Computed values

A surface Hf atom (bonded to 6 O, and to O of the adsorbate; 1.1 Å below the adsorbate-free surface's top heavy atom) beside the adsorbed product of the step O-H* + Ti(OiPr)4 → O-Ti(OiPr)3* + iPrOH on hydroxylated m-HfO2(001) at a bridging OH coverage of 7.6 nm⁻² (surface coverage 0.95 nm⁻²) was studied in PBEsol ΔSCF on r²SCAN+rVV10 geometries (remark: its lab check passed, but had no case like this; the product may have lower forms; less sure for a transition metal in a compound), where its ΔBE(Hf 4f7/2) vs. the substrate peak equals -0.13 eV.